Simulation summary

| Compound | System | Functional | Remark | Result |
|---|---|---|---|---|
| beta-Si3N4 (0001) surface, 6.0 NH2/nm² + 6.0 NH/nm² | reaction Hf-N-H* + TaCl5 → Hf-N-TaCl4* + HCl (next cycle's ligand exchange; following N-H* + HfCl4 → N-HfCl3* + HCl and then N-HfCl3* + NH3 → N-HfCl2(NH2)* + HCl and then N-HfCl2(NH2)* + NH3 → N-HfCl(NH2)2* + HCl and then N-HfCl(NH2)2* + NH3 → N-Hf(NH2)3* + HCl; the grafted Hf is bonded to one N and two NH2 of the surface), 1.50 nm² simulation cell | RPBE//r2SCAN+rVV10 | r2SCAN+rVV10 missed its lab check on barriers; a higher saddle may lie on the way; other bonds change too | Ea from the adsorbed state 0.23 eV; effective energy barrier including the desorption step (largest climb from any state to any later state) 1.12 eV |
| amorphous Al2O3 with 7.2 OH per nm² | reaction O-H* + PCl3 → O-PCl2* + HCl, 1.11 nm² cell | rev-vdW-DF2//r2SCAN+rVV10 | r2SCAN+rVV10 missed its lab check on barriers; a lower path may exist; includes a surface proton's move; one patch of a glass that a learned potential made; other bonds change too; the slab has a lower form | activation barrier relative to the adsorbed state 0.79 eV |
| WO3(001) (monoclinic phase, bare surface) | etch step CH3F(g) → CH3 (on 1 O) + F (on 1 W) (CH3F breaking its C-F bond), in-plane supercell area: 1.08 nm2 | ωB97M-V//r2SCAN+rVV10 | not checked against measurements | Ea from the adsorbed state 1.92 eV; TS energy relative to separated reactants 1.16 eV; reverse barrier 1.85 eV |
| bare TiO2 anatase (001) | etch step CH3Cl(g) → CH3 (on 1 O) + Cl (on 1 Ti) (CH3Cl breaking its C-Cl bond), in-plane supercell area: 1.28 nm2 | rev-vdW-DF2//r2SCAN+rVV10 | not checked against measurements | Ea from the adsorbed state 0.84 eV; TS energy relative to separated reactants 0.33 eV; reverse barrier 1.60 eV |